Simulation summary

Q: What does PBE give for TiW2Cu2 (P4/nmm)?
A: The V/N is 14.6 Å3/atom.

Task: estimate the r2SCAN result for Be3MoN3 (P63/mmc).
Answer: V/N 7.7 Å3/atom